According to HSE06 on r²SCAN geometries, an In atom (neighbours O at 2.08, 2.14, 2.15, 2.22, 2.24 and 2.30 Å; nearest metal Zn at 2.92 Å; 4.73 Å from the defect) at an O vacancy (charge +1; the missing O was bonded to 1 Ga and 2 Zn; nearest metals Ga at 1.8 Å, Zn at 2.1 Å, Zn at 2.1 Å, Zn at 3.2 Å and Zn at 3.5 Å) in amorphous phase of InGaZnO₄ (3 K/ps quench) (remark: a learned potential made the glass; this form is never the stable one in HSE06) has a net s spin on the atom (in its PAW sphere) of 0.003 electrons, a net p spin on the atom (in its PAW sphere) of 0.000 electrons and a net d spin on the atom (in its PAW sphere) of 0.000 electrons. According to r2SCAN, an O atom (neighbours Ga at 1.87 Å (which has 3 O), Zn at 1.99 Å (4 O), Zn at 2.07 Å (4 O), In at 2.50 Å (6 O); 1.61 Å from the defect) at an O vacancy (charge +1; the missing O was bonded to 2 Ga and 1 Zn; nearest metals Ga at 1.1 Å, Ga at 2.1 Å, Zn at 2.4 Å, Zn at 3.1 Å and Zn at 3.6 Å) in amorphous In-Ga-Zn-O (In:Ga:Zn = 1:3:6) (remark: a learned potential made the glass; this form is never the stable one in HSE06) has a net s spin on the atom (in its PAW sphere) of 0.004 electrons and a net p spin on the atom (in its PAW sphere) of 0.082 electrons.